First-principles data

SOGGA predicts that Sr₂LaFe₂RuO₉ in P3̄m1 (remark: doubtful: the cell and its end members may not have kept one structure) has an energy of mixing from Sr2LaFe3O9 and Sr2LaRu3O9 in the P-3m1 structure of -10.32 meV/atom.